First-principles data

- monoclinic vanadium(IV) telluride, two-dimensional crystal, 2 layers: HSE06+D3(BJ) computed band gap 0.0 eV
- Mn₄FeRu₃Ni₄Ga₄ (space group P4̄3m): hybrid DFT (HSE06) DOS within ~0.4 eV of E_F 0.204 states/eV per atom, spin polarization ratio near the Fermi energy 44.83 %, maximum site-projected spin moment 4.080 μB
- (110) AuCu₄ surface (space group I4/mmm), 7.7 Å film: hybrid DFT (HSE06) (remark: doubtful: it includes the strain energy of another functional's geometry) specific surface energy 1.2 J/m^2 [experiment: Cu0.8Au0.2 (alloy): mean surface energy 1.16 J/m² (1123 K)]
- InSb₂Te₄, neutral vacancy on the In sublattice (V_In) in a sheet, 28-atom cell, from the pure elements: DFT (r2SCAN) (remark: doubtful) formation enthalpy 0.1 eV
- (112̄0) BaMg₂Zn₂Ge₂ surface (space group R3̄m), 6.7 Å film: vdW-DF-cx DOS within ~0.2 eV of E_F 0.194 states/eV per atom
- tantalum disulphide (space group C2/m): rev-vdW-DF2 DOS within ~0.4 eV of E_F 0.485 states/eV per atom
- InRhF₆ (space group C2/m): PET-MAD-S 1.6+D3(BJ) (machine-learned potential) Voigt–Reuss–Hill shear modulus 25.10 GPa, polycrystalline Young's modulus (Hill) 64.65 GPa, isotropic Poisson ratio (VRH) 0.288
- ScTiCo2 (space group P4/mmm): PET-OMat-S (machine-learned potential) volume 14 Å3/atom
- VHf₂TaC₄ (space group R3̄m), Nb-for-Hf substitution (Nb_Hf), 1 in 8: hybrid DFT (HSE06) DOS within ~0.4 eV of E_F 0.266 states/eV per atom
- Zr₆Ru₅Pd (space group Immm): PET-MAD-S 1.6 (machine-learned potential) (remark: without LO-TO splitting) highest Γ-point phonon frequency 220 cm-1
- (110) NiAu₄Cu₅ surface (space group P4/mmm), 4.1 Å film: DFT (r2SCAN) DOS within ~0.2 eV of E_F 0.556 states/eV per atom
- ordered Sn₀.₁₂₅Si₀.₈₇₅ (space group P2₁/m), neutral Cu in an interstitial position (Cuᵢ), 32-atom cell, Si-rich: DFT (LDA) (remark: doubtful: it includes the strain energy of another functional's geometry) formation enthalpy 1.4 eV